DFT results

* Si, substitutional Bi impurity neighboring a substitutional Se impurity, charge 0, spin 1/2, about C3v symmetry, nucleus: Si with 4 Si at 2.36 to 2.37 Å, 5.81 Å from the atom with the most spin, mean of 6 alike: DD-PBE0 on HSE06 geometries (remark: probably depends on the cell's size) net spin on the atom (in its Voronoi cell) 0.007 electrons
* monoclinic HfO2 (space group P2_1/c, monoclinic), interstitial Rh atom, charge 0, spin 1/2, about C1 symmetry, nucleus: Hf with 7 O at 2.04 to 2.24 Å, 4.05 Å from the atom with the most spin: HSE06 (remark: this charge is never the stable one) net spin on the atom (in its Voronoi cell) 0.006 electrons, net d spin on the atom (in its PAW sphere) 0.006 electrons
* 4H-SiC (space group P63mc), Ir on Si's site, 4H polytype, charge 0, spin 1/2, on the hexagonal site of Si, about Cs symmetry, nucleus: Si with 4 C at 1.86 to 1.88 Å, 3.11 Å from the atom with the most spin, mean of 2 alike: DD-PBE0 on HSE06 geometries net spin on the atom (in its Voronoi cell) 0.032 electrons
* monoclinic ZrO2 (space group P21/c), Ni on Zr's site, charge 0, spin 1, about C1 symmetry, nucleus: Ni with 6 O at 1.86 to 2.18 Å, part of the defect and with the most spin: PBEsol on HSE06 geometries (remark: a lower, rearranged state exists; not a gapped ground state in this method) net spin on the atom (in its Voronoi cell) 0.914 electrons